Simulation summary

HfSiSe [P4/nmm, no. 129] | GGA-PBEsol | phonon-limited resistivity at 300 K along the best direction: 13.78 μΩ cm | ratio of the highest to the lowest resistivity by direction: 3.31 | phonon-limited resistivity at 77 K by Ziman's formula: 2.17 μΩ cm | rise of the phonon-limited resistivity with temperature at 300 K: 0.39 % per K | Drude lifetime of the electrons at 300 K: 31.6 fs | plasma energy in PBEsol: 2.94 eV